- amorphous InGaZnO4, O atom (bonded to 1 In and 3 Ga; 2.81 Å from the defect) at an O vacancy holding one H (charge +1; as H on metal; the missing O was bonded to 1 In, 1 Ga and 1 Zn; nearest metals Ga at 2.0 Å, In at 2.3 Å, Zn at 2.5 Å, Ga at 2.8 Å and Ga at 3.2 Å): LAK on r2SCAN geometries (remark: such values missed their lab check; a learned potential made the glass) ¹⁷O NMR quadrupolar coupling parameter C_Q 2.78 MHz
- W(CO)6 adsorbed on α-cristobalite SiO2(101) with 4.9 single silanols per nm², coverage 0.61 per nm², intact: ωB97M-V//r2SCAN+rVV10 (remark: the same calculation in r2SCAN+rVV10 missed its lab check) E_ads (negative for stable adsorption) -0.59 eV